Simulation summary

1. IrNiSi2 (Pmc21): PET-OMat-S (machine-learned potential) bulk modulus 186 GPa